Simulation summary

Compound, System, Method, Remark, "d(Ru–C), mean over bonds between added atoms and substrate [Å]", "d(Ru–H), mean over bonds between added atoms and substrate [Å]", "d(Ru–O), mean over bonds between added atoms and substrate [Å]", "d(Ru–Si), mean over bonds between added atoms and substrate [Å]"
hcp Ru(11-20) under a thin melt-quenched SiOCH layer, "layer of 58 atoms per nm², mean of 2 samples, 80 Å² surface cell", r2SCAN, a learned potential made the layer; some of the deposited atoms didn't stay, 2.08, 1.85, 2.15, 2.54